First-principles data

[r2SCAN+rVV10] Sn2Ge2SSeTe2 in Pm, periodic 2/2 multilayer: hole conductivity effective mass (directional harmonic mean) = 0.212 m₀
[LDA] Ge4S2TeSe in Pm, periodic 2/2 multilayer (remark: doubtful): hole conductivity effective mass (directional harmonic mean) = 0.079 m₀
[PBE] Zr2GeSiO8 in Pm: hole conductivity effective mass (directional harmonic mean) = 1.869 m₀
[PBEsol] SnMgSiGeN4 in Pm, periodic 2/2 multilayer (remark: doubtful): hole conductivity effective mass (directional harmonic mean) = 0.972 m₀